DFT results

We ran r2SCAN with HSE06 band edges on a N atom occupying a P lattice site (N(P)) in Zn7P10 (zinc phosphide) (Fdd2) (16b position, fractional coordinates 0.04, 0.44, 0.86) and found that its transition level above valence band (0/-2) is 2.02 eV and its transition level below conduction band (0/-2) is 0.09 eV.
When a F atom occupying a S lattice site (F(S)) in LaS2 (lanthanum disulfide) (Pnma) (4c lattice site at (0.1, 0.25, 0.66) in reduced coordinates) is calculated with HSE06, the transition level above valence band (+1/-1) is 1.00 eV and the transition level below conduction band (+1/-1) is 0.30 eV.